Computed values

| Compound | Space group | System | Method | Remark | Isotropic hyperfine parameter A_iso of ¹⁴N [MHz] | ¹⁴N anisotropic hyperfine constant b (A∥ = a + 2b) [MHz] |
|---|---|---|---|---|---|---|
| wurtzite aluminium nitride | P6₃mc, no. 186 | Ca substituting for Al, charge 0, spin 1/2, about Cs symmetry, nucleus: N with 3 Al at 1.90 to 1.94 Å and 1 Ca at 2.22 Å, with the most spin | r2SCAN on HSE06 geometries | in a test radical the isotropic part was over 25% off the all-electron value | 41.3 | 33.0 |
| wurtzite gallium mononitride | P6₃mc, no. 186 | O–Fe complex (O_N–Fe_Ga), charge +1, spin 5/2, about Cs symmetry, nucleus: N with 1 Fe at 1.94 Å and 3 Ga at 1.95 to 1.96 Å, 1.94 Å from the atom with the most spin, mean of 2 alike | r2SCAN on HSE06 geometries | in a test radical the isotropic part was over 25% off the all-electron value | 5.96 | 1.07 |